First-principles data

Compound & Symmetry & Functional & Remark & Energy of mixing ΔE$_{mix}$ (reference states: Sc$_4$AsS$_2$ and Sc$_4$PS$_2$, both in space group Cmcm) [meV per atom] \\
\hline
orthorhombic AsPS$_4$Sc$_8$ & Amm2, No. 38 & vdW-DF2 & doubtful: it includes the strain energy of another functional's geometry & -2.430 \\